First-principles data

r2SCAN+SOC predicts that Ga substituting for Al in Zr5AlPb2 (space group C2/c) (1 in 4) has a density of states within about 0.4 eV of the Fermi energy of 0.881 states/eV per atom.

DFT-LDA predicts that Sc3Se(001) (space group Cmcm) (8.5 Å film) has a vacuum work function of 3.17 eV.

GGA-PBEsol gives InIr8 (space group I4/mmm) a bulk modulus of 323 GPa.

HSE06 hybrid DFT predicts that Ni8Pt2Fe(100) (space group C2/m) (6.2 Å film) (remark: doubtful: it includes the strain energy of another functional's geometry) has an E_surf of 1.83 J/m2.

HSE12s gives trirutile-type Ta2NiO6 (remark: doubtful: the k-points may have missed a band edge, or a crossing of bands) a calculated band gap of 4.63 eV.

r2SCAN+rVV10 predicts that As on the Se site in RuBa2O2Se2 (space group C2/m) (12.5% As) has a net spin magnetic moment per cell of 7 Bohr magnetons and a largest single-site spin moment (m_max) of 1.239 Bohr magnetons.

HSE06 hybrid DFT predicts that Ti on the Ca site in Bi2Ca3Sb (space group P6_3/mcm) (16.7% Ti) (remark: doubtful: a missing or small moment may come from starting with too little spin, or none) has a net spin magnetic moment per cell of 0.000 Bohr magnetons and a largest single-site spin moment (m_max) of 0.000 Bohr magnetons.

HISS+SOC predicts that InAu2IrSc4 (space group C2/m) has a density of states within about 0.4 eV of the Fermi energy of 0.422 states/eV per atom.

mBJ predicts that Mn on the Ge site in GeAs2Te4 (space group R-3m) (1 in 4) has a net spin magnetic moment per cell of 5.001 Bohr magnetons and a largest single-site spin moment (m_max) of 4.057 Bohr magnetons.

GGA-PBEsol gives Tl substituting for Al (site 2 of 4) in Sr3MgAl8 (space group R3m) (1 in 32) an energy of substitution of 0.13 eV.

HSE03 gives Rh2ScSi2(100) (space group I4/mmm) (7.9 Å film) a vacuum work function of 4.42 eV.

PET-OMat-S (machine-learned potential) predicts that CrW(001) (space group Imma) (8.5 Å film) has an E_surf of 3.12 J/m2.

GGA-PBEsol predicts that a neutral Sc monovacancy in BiSc2LaO6 (space group Pmm2) (30-atom cell, from the pure elements) has a formation enthalpy of 11.82 eV.

GGA-PBEsol gives NiCu5V2 (space group P-4m2) a mean atomic volume of 11.6 Å^3/atom.

GGA-PBEsol predicts that NiPdCo4(11-20) (space group P-6m2) (5.1 Å film) (remark: doubtful) has a degree of spin polarisation around E_F of -76.36 %.

PBEsol+DMFT gives Ni4CoFe2(11-20) (space group R3m) (3.7 Å film) a max. long-lived d moment (PM state) of 2.722 Bohr magnetons and a largest instantaneous d-electron local moment of 2.879 Bohr magnetons.

r2SCAN meta-GGA predicts that ScTiCu4Ga2 (space group P4/mmm) has a magnetization M of 0.13 μ_B/atom.

GGA-PBEsol predicts that the (100) surface of GdCu2Si2 (space group I4/mmm) (7.9 Å film) has an average nearest-neighbor distance of 2.462 Å, a slab thickness between the outermost nuclei of 6.201 Å and a minimum interatomic distance of 2.311 Å.

r2SCAN meta-GGA predicts that Sc5NO5 (space group C2/m) has a density of states within about 0.4 eV of the Fermi energy of 0.245 states/eV per atom.

HSE06 hybrid DFT gives neutral Co on the Ni site (site 3 of 3) in Al6Ni3Co2Ru (space group I4mm) (24-atom cell) a density of states within about 0.4 eV of the Fermi energy of 0.196 states/eV per atom, a degree of spin polarisation around E_F of -0.58 %, a net spin magnetic moment per cell of 5.755 Bohr magnetons and a largest single-site spin moment (m_max) of 1.422 Bohr magnetons.

SOGGA gives YCaO4(010) (space group Cm) (5.6 Å film) a density of states within about 0.2 eV of the Fermi energy of 0.880 states/eV per atom.

HISS gives the (110) surface of Rb2Cd2SSe2 (space group C2/m) (12.2 Å film) an ionization potential of 4.79 eV.

MACE-MPA-0 (machine-learned potential) predicts that a neutral P monovacancy (site 3 of 4) in AlIn2P2As (space group Cm) (36-atom cell, from the pure elements) has a formation enthalpy of 2.17 eV.

r2SCAN meta-GGA gives PbCaSrBaSe4 (space group P2/m) a mean bond length at the Sr site for 6-fold coordination of 3.196 Å and a mean bond length at the Ba site for 6-fold coordination of 3.199 Å.

GGA-PBEsol predicts that Rb2PdPtO4 (space group Amm2) has an E_f of -0.93 eV per atom.

HISS gives NiAs-type CoSb(11-20) (space group P6_3/mmc) (7.6 Å film) a vacuum work function of 5.15 eV.

r2SCAN meta-GGA gives Co2Ni2Si3Ge5 (space group Cm) a unit cell dimension a of 5.541 Å, a lattice parameter b of 10.69 Å and a length of lattice vector c of 5.542 Å.

PET-MAD-S 1.6 (machine-learned potential) predicts that a neutral N monovacancy in Hf4BN3 (space group Pm-3m) (32-atom cell, from the pure elements) has a formation enthalpy of 3.81 eV.

DFT-LDA gives Na on the Ta site in L12 Rh3Ta (1 in 8) (remark: doubtful: it includes the strain energy of another functional's geometry) an energy of substitution of 3.81 eV.

r2SCAN+D3(BJ)-ATM+SOC gives a sheet of SnTeS4 (space group C2/m) (5 layers) (remark: doubtful: the cell may not be fully relaxed) a calculated smallest valence-to-conduction band gap at the same k-point of 1.058 eV.

DFT-LDA gives Bi on the Ti site in GaTi2N MAX phase (1 in 16) a density of states within about 0.4 eV of the Fermi energy of 0.488 states/eV per atom.

PET-MAD-S 1.6 (machine-learned potential) gives BeZnGe2As4 (space group I-42m) an isotropic shear modulus μ (Hill approximation) of 45.53 GPa, a VRH Young's modulus of 111.5 GPa, a c11 of 111.7 GPa, a c12 of 45.32 GPa, a c13 of 46.53 GPa and a c33 of 107.3 GPa.